amorphous InGaZnO4 of low density (5.53 g/cm³), In atom (bonded to 6 O; 3.09 Å from the defect) at interstitial H (charge -1; as a hydroxyl; nearest metals Zn at 2.6 Å, In at 2.8 Å, Ga at 2.9 Å, Ga at 2.9 Å and In at 3.1 Å)
functional: r²SCAN
remark: such values missed their lab check, which had only other elements; a learned potential made the glass; it may ionize in a larger cell; metals trap two of the electrons, and in HSE06 such forms are almost never as stable as charge +1
quadrupole coupling C_Q of ¹¹⁵In: -148 MHz
field-gradient asymmetry η: 0.60